At the DFT (r2SCAN) level, HoSc₃Se (Cmcm) (remark: 4f moments left out) shows a magnetic moment of 0.00 μB/atom.
At the optB88-vdW level, Hg₂NbVO₆ (P1) shows a magnetic moment of 0.00 μB/atom.
At the r2SCAN+rVV10 level, Te₇O₆F₃₀ (P1̄) shows a magnetic moment of 0.00 μB/atom.
At the r2SCAN+rVV10 level, La4AlN5 (Cmc21) shows a magnetic moment of 0.00 μB/atom.
At the DFT (r2SCAN) level, KBa23Bi15O60(SO4) (R3m) shows a magnetic moment of 0.00 μB/atom.
According to DFT (LDA), LaNiIrGaGe (P4/nmm) has a magnetic moment of 0.00 μB/atom.
At the DFT (r2SCAN) level, Mg₂Ta₂Mo₃Si₂N₁₀ (P3m1) shows a magnetic moment of 0.00 μB/atom.
According to r2SCAN+U, Ba₈GeMo₇O₃₂ (P2) has a magnetic moment of 0.04 μB/atom.
At the HSEsol level, InSnF5 (C2/c) shows a magnetic moment of 0.00 μB/atom.
According to r2SCAN0, BaVO₃Br (Pnma) has a magnetic moment of 0.00 μB/atom.
According to DFT (r2SCAN), Pt₃Sn₄Se₄ (P1) has a magnetic moment of 0.00 μB/atom.
At the DFT (r2SCAN) level, NiIrAs₂Se₂ (Pc) shows a magnetic moment of 0.00 μB/atom.
At the DFT (r2SCAN) level, ZrNbMn2FeSi (Cmc21) shows a magnetic moment of 0.00 μB/atom.
At the DFT (r2SCAN) level, Ra₂InTaO₆ (Fm3̄m) shows a magnetic moment of 0.00 μB/atom.
At the r2SCAN+rVV10 level, K2Zn3Se4 (P-4m2) shows a magnetic moment of 0.00 μB/atom.
At the r2SCAN+rVV10 level, K₃BiO₃ (I4̄3m) shows a magnetic moment of 0.00 μB/atom.
According to DFT (r2SCAN), WCoSi (Ama2) (remark: the magnetic order is undecided) has a magnetic moment of 0.05 μB/atom.
According to DFT (LDA), Pt₄Ga₃Ge₄ (P6₃mc) has a magnetic moment of 0.00 μB/atom.
At the DFT (r2SCAN) level, hexagonal close-packed Ir shows a magnetic moment of 0.00 μB/atom.
At the BEEF-vdW level, LiZrPd (P4/nmm) shows a magnetic moment of 0.00 μB/atom.
At the r2SCANh level, Bi₂CdGeO₆ (Pc) shows a magnetic moment of 0.00 μB/atom.
At the r2SCAN+rVV10 level, Cu₂TaPtTe₄ (Fmm2) shows a magnetic moment of 0.00 μB/atom.
According to r2SCAN+U+rVV10, Cu₇O₈ (C2/m) has a magnetic moment of 0.01 μB/atom.
According to r2SCAN+rVV10, TlDySe₂ (R3̄m) (remark: 4f moments left out) has a magnetic moment of 0.00 μB/atom.
At the HSEsol level, CsAs3O6 (P21) shows a magnetic moment of 0.00 μB/atom.
At the r2SCAN+rVV10 level, Ba2Pb6La4V5S22 (P-1) shows a magnetic moment of 0.00 μB/atom.
According to r2SCAN+D4, Sc₂HfC₂Bi₂ (R3̄m) has a magnetic moment of 0.00 μB/atom.
At the DFT (r2SCAN) level, RbPaAs₂ (R3̄m) shows a magnetic moment of 0.00 μB/atom.
At the rev-vdW-DF2 level, Zr2N3H2 (R-3m) shows a magnetic moment of 0.00 μB/atom.
According to DFT (PBEsol), GeTa₂O₆ (C2/c) has a magnetic moment of 0.00 μB/atom.
At the DFT (r2SCAN) level, Ti₃B₂₀O₆N₂₀ (P1) shows a magnetic moment of 0.00 μB/atom.
At the r2SCAN+rVV10 level, Yb(OH)Cl (P6₃mc) shows a magnetic moment of 0.00 μB/atom.